| formula | system | functional | remark | ¹¹⁵In nuclear quadrupole coupling constant (C_Q) [MHz] |
|---|---|---|---|---|
| amorphous InGaZnO4 of low density (5.24 g/cm³) | In atom (bonded to 6 O; 3.83 Å from the defect) at interstitial H (charge +1; as a hydroxyl; nearest metals Ga at 2.5 Å, Ga at 2.6 Å, Zn at 2.6 Å, In at 2.7 Å and Ga at 2.9 Å) | LAK on r2SCAN geometries | such values missed their lab check, which had only other elements; a learned potential made the glass | 242 |